Calculated properties

crystal	system	method	remark	ΔE_seg from a substitutional site in bulk CoSi2 (negative = attractive) [eV]
Cl occupying an interfacial Si site in the coincidence-matched Si-terminated CoSi2(111)/N-terminated WC-type TaN(0001) heterostructure	solute substitution for Si at a distance of 2.3 Å from the interface plane, one solute per 0.86 nm², 7:12 surface-cell coincidence, 10.9° rotation, strain on TaN -2.2% and -2.2%	r²SCAN	not checked against measurements; an idealized interface, with no sites tried inside the TaN; a lower structure may exist; the clean interface may be only metastable	-0.49
CoSi2(111)/wurtzite AlN(000-1) coincidence interface with Si and N terminations respectively, Cu on a Si site	solute on the most compressed Si site, one per 1.10 nm², 9:13 cell match, 13.9° rotation, AlN strain 0.7% and 0.7%	r²SCAN	not checked against measurements; an idealized interface, with no sites tried inside the AlN	-0.02
Mn on a Si site at the Σ5 (310)[001] symmetric tilt grain boundary of CaF2-type CoSi2	replacing Si at the most open boundary site, coverage of one solute atom per 0.89 nm²	r²SCAN	not checked against measurements	-0.64